Task: estimate the HSE06 hybrid DFT result for the (110) surface plane of cubic LaYRuPd (F-43m, No. 216) (7.4 Å film).
Answer: vacuum work function 3.27 eV

Q: What does PET-OMat-S (machine-learned potential) give for the (100) surface plane of orthorhombic La3Ni2Ge2 (Immm, No. 71) (8.5 Å film)?
A: The surface formation energy is 0.96 J/m^2.

Q: What does HSE06 hybrid DFT give for Se substituting for S (site 1 of 3) in La3CrAlS7 (P63) (1 in 14) (remark: doubtful)?
A: The calculated widest band gap in the vicinity of the Fermi level is 1.775 eV.

Q: What does HSE06 hybrid DFT give for the (111) surface of Li2PtH6 (Fm-3m) (3.8 Å film)?
A: The ionisation energy is 6.90 eV.

Q: What does GGA-PBEsol give for a (10-10) film of Ti2Sn (about 8 Å thick, with Ga for the outermost Sn)?
A: The vacuum work function is 3.94 eV.

Task: estimate the GGA-PBEsol result for a neutral vacant Al site (Va_Al) in tetragonal TaCu2Al (P4mm, No. 99) (32-atom cell).
Answer: electronic DOS in a window of about ±0.4 eV centered on the Fermi energy 0.486 states/eV per atom

Q: What does GGA-PBEsol give for orthorhombic Sc6MnGa5 (Immm, No. 71) (remark: doubtful: it relaxed to a cell whose proportions differ from the given one's by over 8%)?
A: The electronic DOS in a window of about ±0.4 eV centered on the Fermi energy is 0.431 states/eV per atom.

Q: What does GGA-PBEsol give for the (100) surface plane of orthorhombic ordered Mg0.6Zn0.4 (Immm, No. 71) (4.4 Å film) (remark: doubtful)?
A: The electronic DOS in a window of about ±0.2 eV centered on the Fermi energy is 0.419 states/eV per atom.